Calculated properties

crystal  space group  case  measured  method  remark  result
Ca2In(112) surface  Pnma, #62  -  -  r2SCAN+rVV10  -  work function 3.1 eV
Ga4TbTi2(101) surface  I4/mmm, #139  -  -  the study of adsorption in HSE06 (starting from r2SCAN's structures)  -  adsorption energy of N by HSE06 -1.29 eV
FeIrZr(010) surface  Imma, #74  -  -  r2SCAN  -  surface energy 2.5 J/m²
GeNi5Si(001) surface  P4/mmm, #123  no spin  -  r2SCAN  -  surface energy 2.2 J/m²
CuHf2NaSe5  Cmcm, #63  -  -  HSE06  -  calculated band gap 1.3 eV
As2Ga3LiTe2  P-4m2, #115  -  -  r2SCAN  -  density 4.96 g/cm³; energy above competing phases 26 meV/atom; cohesive energy 3.12 eV/atom
GdOCl (gadolinium oxide chloride)  P4/nmm, #129  -  -  r2SCAN  -  largest atomic moment 6.86 μB; magnetisation 0.00 T; lead of parallel spins over the best other order -4.4 meV per magnetic atom
hexagonal vanadium disilicide(0001) surface  -  -  VSi2 (P6222): work function 3.2 eV (298 K)  r2SCAN  -  work function 4.0 eV
Si4Y2Zr3  P4_12_12, #92  -  -  r2SCAN+rVV10  -  volume 20 Å³ per atom
SbN (antimony mononitride)  Cmc2_1, #36  no spin  -  r2SCAN+rVV10  -  calculated least direct gap 1.65 eV
CoCr3Te8  C2/m, #12  -  -  r2SCAN+rVV10  -  exfoliation energy 27.8 meV/Å²
Br4ORb6  R-3c, #167  -  -  r2SCAN+rVV10  -  density 3.58 g/cm³; energy above competing phases -13 meV/atom; cohesive energy 3.02 eV/atom
Bi2S2Se  R3m, #160  -  -  r2SCAN+D4  -  density 6.83 g/cm³; energy above competing phases 16 meV/atom
Pt2S3  R-3m  (0001) surface  -  RPBE  -  adsorption energy of O by RPBE 1.66 eV; adsorption energy of CO by RPBE -0.01 eV; adsorption energy of O less that of CO by RPBE 1.67 eV
Ag16Cu8NiO32P7  P1, #1  -  -  r2SCAN  -  bulk modulus 80 GPa
BiInTi6(211) surface  Pm-3, #200  -  -  r2SCAN  -  surface energy 1.6 J/m²
BeCd4Te5  I-4, #82  -  -  r2SCAN  -  electrons' distance to the next band at their edge 2.21 eV; holes' least distance to the next band, among the states near their edge 0.00 eV; hole mass in the lightest direction 0.60 mₑ; hole mass in the heaviest direction 0.64 mₑ; distance from the holes' edge to the other spin's 0.00 eV; holes' distance to the next band at their edge 0.00 eV
As2Mg2Zn  P3m1, #156  -  -  r2SCAN  -  bulk modulus 63 GPa
Cu4Si2Y(041) surface  Cmmm, #65  -  -  r2SCAN  on (041), next to Cu  barrier to splitting adsorbed H2 in r2SCAN 0.51 eV; barrier to splitting gaseous H2 in r2SCAN 0.319 eV; transition-state energy for splitting H2 in r2SCAN 0.32 eV
InS4Sb(011) surface  P2/m, #10  -  -  r2SCAN+rVV10  -  surface energy 0.3 J/m²
AsNdOZn  P4/nmm, #129  -  -  derived from HSE06, and from the study of doping limits (r2SCAN, against HSE06's band edges)  -  span between the two doping limits 1.87 eV
Ba2BrP  R-3m, #166  -  -  r2SCAN  -  bulk modulus 29 GPa
AgHfRbTe3  P2_1/m, #11  -  -  r2SCAN  another defect is cheaper  energy of the cheapest swap of two unlike atoms 1.50 eV
CaGa4O7  C2/c  -  -  DD-RSH-CAM with spin-orbit coupling  -  calculated excess of the least direct gap over the band gap by DD-RSH-CAM 0.00 eV